According to DFT-HSE06, Cu substituting for Hf (Cu_Hf) in monoclinic HfO2 [P21/c] (total magnetization (μB): 1 for q = 0, 2 for q = -1, metastable minimum for q = 0) (remark: the same atoms are lower as another defect; may be a broken-symmetry spin state; the spin is unsure) has a generalized coordinate change ΔQ, charge states 0/-1 of 2.89 amu^½ Å and a largest atomic displacement between the 0 and -1 charge states of 0.12 angstrom.

According to DFT-HSE06, Cu in an interstitial position (Cu_i) in α-quartz SiO2 [P3221] (total magnetization (μB): 1 for q = +2, 0 for q = +1, metastable minimum for q = +1) has a generalized coordinate change ΔQ, charge states +2/+1 of 3.96 amu^½ Å and a largest atomic displacement between the +2 and +1 charge states of 0.40 angstrom.